Calculated properties

With G0W0 with spin-orbit coupling, we obtain for trigonal Cd4Te3S [P3m1] a calculated band gap Eg of 1.07 eV.

Calculations on orthorhombic Rb3Ba4AgHf2Zr2Nb4O24 [Cmm2] with DFT-HSE06 yield a calculated band gap Eg of 3.77 eV.

With DD-r2SCANH with spin-orbit coupling, we obtain for monoclinic RbNaMgBr2Cl2 [P21/c] a calculated band gap Eg of 6.92 eV.

Calculations on tetragonal Ge5Te2 [P-4m2] with DFT-HSE06 yield a calculated band gap Eg of 0.00 eV.

With DFT-HSE06, we obtain for tetragonal Cs2PdI2Cl4 [I4/mmm] a calculated band gap Eg of 1.52 eV.

With DFT-HSE06, we obtain for orthorhombic Cs2Cd3Te4 [Pnma] a calculated band gap Eg of 2.48 eV. As measured, Cs2Cd3Te4 (Ibam) has a band gap of 2.45 eV (direct).

Calculations on Zr4O5N2 [Cc] with DFT-HSE06 yield a calculated band gap Eg of 3.87 eV.

Calculations on Sc3SiSe2 [C2/m] with DFT-r2SCAN yield a calculated band gap Eg of 0.00 eV.